Formula	Space group	Theory	Result
CaCu3Ge	Cmcm, #63	r2SCAN	field gradient Vzz (Ca) 0.75 ×10²¹ V/m²; field gradient's asymmetry (Ca) 0.63; quadrupole coupling size (Ca) 0.735 MHz; highest NQR line (Ca) 0.151 MHz; field gradient Vzz (Ge) -4.96 ×10²¹ V/m²; field gradient's asymmetry (Ge) 0.28
Cu2TeBr	P4mm, #99	r2SCAN+rVV10	field gradient Vzz (Cu) -0.69 ×10²¹ V/m²; field gradient's asymmetry (Cu) 0.12; quadrupole coupling size (Cu) 3.70 MHz; highest NQR line (Cu) 1.85 MHz; field gradient Vzz (Te) -18.9 ×10²¹ V/m²; field gradient's asymmetry (Te) 0.00
Ce2YN3	Immm, #71	r2SCAN	field gradient Vzz (Y) 1.65 ×10²¹ V/m²; field gradient's asymmetry (Y) 0.43
Ag6(TeO6)(O2)	R-3, #148	r2SCAN	field gradient Vzz (Ag) -11.6 ×10²¹ V/m²; field gradient's asymmetry (Ag) 0.92; field gradient Vzz (Te) 0.46 ×10²¹ V/m²; field gradient's asymmetry (Te) 0.04
BaIn4	I4/mmm	r2SCAN	field gradient Vzz (Ba) 2.77 ×10²¹ V/m²; field gradient's asymmetry (Ba) 0.00; quadrupole coupling size (Ba) 15.8 MHz; highest NQR line (Ba) 7.91 MHz
SrNi2AsP	I4mm	r2SCAN	field gradient Vzz (Sr) -0.98 ×10²¹ V/m²; field gradient's asymmetry (Sr) 0.00; quadrupole coupling size (Sr) 7.26 MHz; highest NQR line (Sr) 1.21 MHz; field gradient Vzz (Ni) 1.51 ×10²¹ V/m²; field gradient's asymmetry (Ni) 0.09
ZnCr5Se8	F-43m	r2SCAN	field gradient Vzz (Zn) 0.00 ×10²¹ V/m²
Cs3LaAc2Te6	C2/m, #12	r2SCAN+rVV10	field gradient Vzz (La) 1.69 ×10²¹ V/m²; field gradient's asymmetry (La) 0.09; quadrupole coupling size (La) 8.41 MHz; highest NQR line (La) 1.80 MHz; field gradient Vzz (Ac) 5.95 ×10²¹ V/m²; field gradient's asymmetry (Ac) 0.03
CaAu3In2	P6/mmm, #191	r2SCAN	field gradient Vzz (Ca) 0.79 ×10²¹ V/m²; field gradient's asymmetry (Ca) 0.00; quadrupole coupling size (Ca) 0.777 MHz; highest NQR line (Ca) 0.166 MHz; field gradient Vzz (In) -9.68 ×10²¹ V/m²; field gradient's asymmetry (In) 0.00
FeCr2Te4	C2/m, #12	r2SCAN	field gradient Vzz (Fe) 10.2 ×10²¹ V/m²; field gradient's asymmetry (Fe) 0.73; field gradient Vzz (Cr) 0.42 ×10²¹ V/m²; field gradient's asymmetry (Cr) 0.63; quadrupole coupling size (Cr) 1.51 MHz; highest NQR line (Cr) 0.804 MHz
RbLiTeI6	P312, #149	r2SCAN+rVV10	field gradient Vzz (Rb) -1.45 ×10²¹ V/m²; field gradient's asymmetry (Rb) 0.00; quadrupole coupling size (Rb) 4.67 MHz; highest NQR line (Rb) 2.34 MHz; field gradient Vzz (Li) 0.00 ×10²¹ V/m²; field gradient Vzz (Te) 0.194 ×10²¹ V/m²
In12Sn6Bi	R-3m, #166	r2SCAN	field gradient Vzz (Sn) -4.08 ×10²¹ V/m²; field gradient's asymmetry (Sn) 0.88; field gradient Vzz (Bi) 30.1 ×10²¹ V/m²; field gradient's asymmetry (Bi) 0.00; quadrupole coupling size (Bi) 307 MHz; highest NQR line (Bi) 51.2 MHz
ordered Ba0.75Ca0.25Pd2	R3m, #160	r2SCAN	field gradient Vzz (Ca) -0.27 ×10²¹ V/m²; field gradient's asymmetry (Ca) 0.00; quadrupole coupling size (Ca) 0.268 MHz; highest NQR line (Ca) 0.057 MHz
Mg8Pt2Ge	Immm, #71	r2SCAN	field gradient Vzz (Ge) -5.61 ×10²¹ V/m²; field gradient's asymmetry (Ge) 0.77; quadrupole coupling size (Ge) 26.6 MHz; highest NQR line (Ge) 4.22 MHz
CsScGeSe3	P21/m, #11	r2SCAN+rVV10	field gradient Vzz (Cs) -9.19 ×10²¹ V/m²; field gradient's asymmetry (Cs) 0.62; quadrupole coupling size (Cs) 0.762 MHz; highest NQR line (Cs) 0.157 MHz; field gradient Vzz (Sc) -0.23 ×10²¹ V/m²; field gradient's asymmetry (Sc) 0.89
Zr2RuPtSb2	I-42d	r2SCAN	field gradient Vzz (Zr) 1.36 ×10²¹ V/m²; field gradient's asymmetry (Zr) 0.99; quadrupole coupling size (Zr) 5.80 MHz; highest NQR line (Zr) 1.54 MHz; field gradient Vzz (Ru) 0.55 ×10²¹ V/m²; field gradient's asymmetry (Ru) 0.00